When HF in the presence of trifluoroacetic acid (TFA) at 200 °C and 10000 Pa is calculated with B3LYP-D3(BJ) (remark: the pressure is the additive's, beside 1,000 Pa of HF), the helper's saddle energy on nitride is -0.45 eV.